Simulation summary

When Fe₂Ni₉Ag [P4/mmm, #123] is calculated with r²SCAN, the E_f is 0.00 eV atom⁻¹.
We ran r²SCAN on MoSeBr [F4̄3m, #216] and found that its E_f is -0.75 eV atom⁻¹.
We ran r²SCAN on ordered RuSb₁.₅P₀.₅ [Pm, #6] and found that its E_f is -0.30 eV atom⁻¹.
When CsKSe [Pnma, #62] is calculated with r²SCAN+rVV10, the E_f is -1.34 eV atom⁻¹.
We ran r²SCAN on Y₂ScAl [Imm2, #44] and found that its E_f is -0.23 eV atom⁻¹.
We ran r²SCAN+U on CuNiRhO₄ [Imma, #74] and found that its E_f is -0.96 eV atom⁻¹.
We ran r²SCAN on Au₄Ge [P4/nbm, #125] and found that its E_f is 0.08 eV atom⁻¹.
When Ba2Pt4In3Sb [P-4m2] is calculated with r²SCAN, the E_f is -0.83 eV atom⁻¹.
When C₁₆H₂₀O₂ [P1̄, #2] is calculated with r²SCAN+rVV10, the E_f is -0.17 eV atom⁻¹.
When ScMgNiPt [F4̄3m, #216] is calculated with r²SCAN, the E_f is -0.75 eV atom⁻¹.
When SrY₆OsBr₁₂ [R3̄, #148] is calculated with r²SCAN+rVV10, the E_f is -1.87 eV atom⁻¹.
When Y₃Mg₃Au₂Al [P6̄2m, #189] is calculated with r²SCAN, the E_f is -0.58 eV atom⁻¹.